Calculated properties

Q: What does DD-RSH-CAM give for Ag on Ta's site in B-Ta2O5 (C2/c) (remark: a further charge may be stable)?
A: The lowest stable charge is -4 e.

Task: estimate the r²SCAN-D4//ωB97X-D3(BJ) result for the gas-phase dissociative ionization e⁻ + SiH2Me2 → SiHMe2⁺ + H + 2 e⁻ (remark: not checked against measurements).
Answer: thermochemical threshold energy at 0 K 10.61 eV

Q: What does r2SCAN give for vacancy-assisted Ru migration in Ti2AlN (P63/mmc) (occupying the Al lattice site, associated with a missing Al atom) (remark: not checked against measurements)?
A: The solute-vacancy binding energy (positive if they attract) is 0.04 eV.

Task: estimate the r²SCAN molecular dynamics result for one impact of a neutral 5 eV Cl atom on clean Cu(111) (normally incident on a substrate at 0 K, aimed 0.1 Å off the outermost copper atom, along a line 0.10 Å from top-layer copper and 1.36 Å from copper 2.1 Å beneath the top, depths from the outermost substrate atom, negative on the vacuum side) (remark: the total energy wasn't well conserved; one trajectory, not a mean).
Answer: kinetic energy of the slab (at 102.3 fs) 2.87 eV, kinetic energy of the slab (at 142.5 fs) 2.61 eV, kinetic energy of the slab (at 172.9 fs) 3.14 eV, kinetic energy of the slab (at 198.4 fs) 4.02 eV, kinetic energy of the slab (at 242.8 fs) 2.86 eV and kinetic energy of the slab (at 283 fs) 2.86 eV

Task: estimate the PBEsol result for CeO2 (cerium(IV) oxide) (Fm-3m) (fluorite, sheared on the (001) plane in the [110] direction, all other stresses relaxed to zero) (remark: past the first instability in r2SCAN).
Answer: true shear stress (at 24.5% shear strain) 10.9 GPa, true shear stress (at 28% shear strain) 11.1 GPa, true shear stress (at 31.5% shear strain) 11.0 GPa and true shear stress (at 35% shear strain) 10.2 GPa

Task: estimate the RPBE//r²SCAN+rVV10 result for the reaction Si(nPr)Cl3 → Si(nPr)Cl2* + Cl* (Si(nPr)Cl3 = trichloro(propyl)silane) on clean TiN(100) (A = 1.16 nm² per cell) (remark: r2SCAN+rVV10 missed its lab check on barriers).
Answer: activation barrier (from the adsorbed state) 0.10 eV and transition-state energy (relative to the separated reactants) 0.21 eV

Q: What does PBE0-D3(BJ) give for the gas-phase reaction Ru(CO)4(NH3) → Ru(CO)3(NH3) + CO?
A: The Ru-C distance to the leaving ligand in the reactant is 1.936 Å, the total Wiberg-Mayer bond order to the leaving ligand is 0.83, the relaxed force constant of the bond that breaks is 225 N/m, the Bader charge on the leaving ligand in the reactant is -0.25 e and the electronic dissociation energy to unrelaxed fragments is 184 kJ/mol.

Q: What does r²SCAN (VASP) give for Hf on Ge's site at the extrinsic stacking fault on (111) in Ge (Fd-3m) (charge 0, relative to its site in the bulk) (remark: not checked against measurements)?
A: The site energy (1.2 Å from the fault's middle, in cubic stacking) is -0.097 eV, the site energy (2.0 Å from the fault's middle, in hexagonal stacking) is -0.133 eV, the site energy (4.5 Å from the fault's middle, in hexagonal stacking) is -0.142 eV, the site energy (5.3 Å from the fault's middle, in cubic stacking) is -0.086 eV and the site energy (8.6 Å from the fault's middle, in cubic stacking) is 0.000 eV.

Q: What does ωB97M(2) with measured sublimation enthalpies and rev-vdW-DF2's formation energy of the solid give for the reaction 14 Al(CH3)2Cl(g) + TiF4(g) → Al3Ti(s) + 7 Al(CH3)Cl2(g) + 4 AlF(g) + 21 CH3(g) (remark: the same calculation in ωB97M-V missed its lab check)?
A: The reaction enthalpy at 298 K is 41.86 eV.

Task: estimate the PBEsol ΔSCF on r²SCAN geometries result for a native O interstitial adjacent to Zr replacing In in bixbyite indium sesquioxide (Ia-3) (charge +1, on the In site with 6 O at 2.13 to 2.23 Å, atom: O with 1 O at 1.48 Å, 1 Zr at 2.14 Å and 2 In at 2.18 to 2.30 Å, bonded to the defect's own O) (remark: such values missed their lab check).
Answer: core-level O 1s binding-energy shift (relative to the perfect crystal) 2.86 eV

Q: What does HSE06 give for an interstitial H atom adjacent to a vacancy on the Zn sublattice in InGaZnO4 (indium gallium zinc oxide) (P2/m) (cation-ordered cell, M = 1 μB at charge 0, M = 0 μB at charge -1) (remark: one charge is never the lowest (negative U); such energies were too low in their lab check)?
A: The vertical emission energy if radiative (electron capture at charge 0) is 0.76 eV and the vertical photoionization energy (hole release from charge 0) is 2.26 eV.

Task: estimate the r²SCAN+rVV10 result for the reaction O-H* + SiMe(OMe)3 → O-SiMe(OMe)2* + MeOH (first ligand exchange) on a-SiO2 at a surface coverage of 4.1 OH/nm² (in-plane supercell area of 1.45 nm²) (remark: one patch of a glass that a learned potential made).
Answer: H-O distance at the transition state (a bond that the reaction forms) 1.09 Å, Si-O distance at the transition state (a bond that the reaction forms) 2.07 Å, O-H distance at the transition state (a bond that the reaction breaks) 1.35 Å, Si-O distance at the transition state (a bond that the reaction breaks) 1.77 Å and lower bound on the transition state's imaginary frequency 423 cm-1

Q: What does r2SCAN give for an O atom (bonded to 3 Ga; 3.55 Å from the defect) at an O vacancy (charge 0; the missing O was bonded to 3 Ga; nearest metals Ga at 1.6 Å, Ga at 1.6 Å, Ga at 1.9 Å, Ga at 3.4 Å and Ga at 3.5 Å) in am-Ga2O3 (remark: such values missed their lab check; a learned potential made the glass)?
A: The quadrupole coupling C_Q of ¹⁷O is 5.42 MHz and the field-gradient asymmetry η is 0.12.

Task: estimate the optB88-vdW//rev-vdW-DF2 result for the surface reaction CH3OH_ads → CH3_ads + OH_ads over Ru(0001) (remark: the same calculation in rev-vdW-DF2 missed its lab check).
Answer: activation barrier from the adsorbed reactant 1.67 eV and energy of the transition state relative to the gas-phase reactant 0.88 eV

Q: What does LC-ωPBE-D3(BJ)/SMD//B3LYP-D4 give for the aqueous cleavage of the B-O bond of B(OH)2-OB(OH)2 (a cluster model of B2O3) by H3PO4 (3 further explicit waters, etchant at 1 mol/L, associative path) (remark: this method missed its lab check; the change with temperature is unreliable)?
A: The log10 of the Eyring rate per bond in s⁻¹ (80 °C, 1 mol/L of etchant) is 3.9 and the log10 of the Eyring rate per bond in s⁻¹ (160 °C, 1 mol/L of etchant) is 3.6.

Task: estimate the r²SCAN with HSE06 band edges result for C replacing Ga in 3C-gallium(III) phosphide (under the most favourable growth conditions for the dopant, Δμ_C = 0 eV and Δμ_Ga = -1.05 eV relative to the elemental phases) (remark: an unsure finite-size correction; not checked against measurements).
Answer: formation energy with Fermi level at valence band top (charge -3) 9.92 eV

Q: What does LDA give for anatase TiO2 with 2 Mg for Ti and 4 Ta for Ti in 12 formula units (lowest arrangement found, stress-free, space group P-1, the ideal anatase cell's axes a ≤ b) (remark: the same calculation in r2SCAN+rVV10 missed its lab check)?
A: The soft-mode frequency along a is 122 cm-1, the soft-mode frequency along b is 257 cm-1, the soft-mode frequency along c is 342 cm-1, the soft-mode share of the ionic permittivity along a is 0.12, the soft-mode share of the ionic permittivity along b is 0.24 and the soft-mode share of the ionic permittivity along c is 0.10.

Task: estimate the ωB97X-D3(BJ) result for the gas-phase oxidative addition IrH(CO)3 + H2O → IrH2(OH)(CO)3.
Answer: reaction entropy at 298 K and 1 bar -151.5 J/(mol K) and zero-point contribution to the reaction enthalpy 7.4 kJ/mol

Q: What does ωB97X-D3(BJ) give for gaseous GeF4(OMe2)⁺ (doublet, in loosely held pieces, cation of: (dimethyl ether)tetrafluorogermanium)?
A: The shortest Ge-F distance is 1.682 Å and the Ge-O distance is 4.209 Å.

Task: estimate the HSE06 result for Zr replacing Al in α-aluminium oxide (R-3c) (charge 0, spin 1/2, about C1 symmetry, nucleus: Zr with 6 O at 1.99 to 2.19 Å, part of the defect and with the most spin).
Answer: net spin on the atom (in its Voronoi cell) 0.701 electrons, net s spin on the atom (in its PAW sphere) 0.060 electrons, net p spin on the atom (in its PAW sphere) -0.001 electrons, net d spin on the atom (in its PAW sphere) 0.556 electrons and net f spin on the atom (in its PAW sphere) 0.001 electrons

Q: What does ωB97M-V//ωB97X-D3(BJ) give for gaseous CF3CH2OCF2CHF2 (name: 1,1,2,2-tetrafluoroethyl 2,2,2-trifluoroethyl ether)?
A: The O 2p share of the orbital emptied by vertical ionization is 61 %, the F 2p share of the orbital emptied by vertical ionization is 13 %, the H 1s share of the orbital emptied by vertical ionization is 13 %, the C 2p share of the orbital emptied by vertical ionization is 11 % and the root-mean-square radius of the orbital emptied by vertical ionization is 1.6 Å.

Q: What does PBEsol give for polar orthorhombic ZrO2 (space group 29) with cation-site Y at 6.25% and compensating O vacancies on 1.56% of the O sublattice (film orientation (001), biaxial strain +2%, one Zr30Y2O63 SQS, switching path: uniform, polar ↔ spacer layer swap) (remark: not checked against measurements; the band's highest image may be no saddle)?
A: The switching barrier is 12.8 meV per formula unit.

Q: What does LAK on r²SCAN geometries give for an In atom (bonded to 6 O; to 5 O without the defect; 3.09 Å from the defect) at an O vacancy (charge +2; the missing O was bonded to 1 In and 2 Ga; nearest metals Ga at 2.3 Å, Ga at 2.3 Å, Ga at 2.6 Å, Ga at 2.8 Å and In at 3.1 Å) in a-In-Ga-O (cation ratio In:Ga = 1:1) (remark: such values missed their lab check, which had only other elements; a learned potential made the glass)?
A: The quadrupole coupling C_Q of ¹¹⁵In is -399 MHz.

Q: What does r²SCAN+rVV10 give for N2O/β-Si3N4(0001) with 6.0 OH and 6.0 NH per nm² (intact molecule, surface coverage 0.67 nm^-2) (remark: the surface is metastable, as it has a lower form)?
A: The net Bader charge on the adsorbate is -0.01 e and the vacuum level shift on adsorption is -0.05 eV.